formula  system  method  d(C_ads–Cl_surf), shortest [Å]  Q_Bader(adsorbate) [e]
Cu(100) with a c(2×2) Cl overlayer at half-monolayer coverage in fourfold hollows  tricarbonyl(trimethylenemethane)ruthenium adsorbed, 1.01 nm² surface unit cell  r2SCAN+rVV10  3.37  -0.01